[rev-vdW-DF2] Mo(CO)3 adsorbate on Mo(111): shortest bond from adsorbate Mo to surface Mo = 2.77 Å, shortest bond from adsorbate C to surface Mo = 2.44 Å, Mo-C bond length within the adsorbate = 2.00 Å, C-O bond length within the adsorbate = 1.18 Å